With PBE+U, we obtain for Gd2Rb3Cl9 (P-3m1, #164) a V/N of 34 Å^3/atom. Calculations on HfZrGeN (R3m, #160) (uniaxial [0001] strain of +3%) with PW91 yield a near-Fermi-level density of states (DOS, window half-width ≈ 0.2 eV) of 0.387 states/eV per atom and a mean Fermi velocity ⟨vF⟩ of 6.478 10⁵ m/s. Calculations on AgMo6S8 (R-3, #148) with GFN1-xTB (tight binding) yield a V/N of 19 Å^3/atom. With SevenNet-0 (machine-learned potential), we obtain for InGa3Al2N6 (Cm) (-1.5% biaxial strain in the (001) plane) a strain energy Es of 6.545 meV per atom and a mean biaxial stress (tension positive) of -5.947 GPa.